Computed values

Within binary-encounter-Bethe (BEB) theory on G0W0 levels//ωB97X-D3(BJ), gaseous MoCpMe2 (name: (cyclopentadienyl)dimethylmolybdenum) (remark: not checked against measurements; a ground state's spin is unsure) is found to have an electron-impact TICS at 8 eV of 0.112 Å², an electron-impact TICS at 10 eV of 1.06 Å², an electron-impact TICS at 12 eV of 2.71 Å², an electron-impact TICS at 15 eV of 5.91 Å², an electron-impact TICS at 20 eV of 11.5 Å² and an electron-impact TICS at 30 eV of 19.2 Å².

gaseous Cr(CO)5(PH3) (name: pentacarbonyl(phosphine)chromium) was studied in binary-encounter-Bethe (BEB) theory on Hartree-Fock orbitals with an ωB97M-V threshold (remark: not checked against measurements; its ionization threshold is unsure), where its electron-impact TICS at 8 eV equals 0.0521 Å², its electron-impact TICS at 10 eV equals 0.585 Å², its electron-impact TICS at 12 eV equals 1.18 Å², its electron-impact TICS at 15 eV equals 2.17 Å², its electron-impact TICS at 20 eV equals 5.15 Å² and its electron-impact TICS at 30 eV equals 11.6 Å².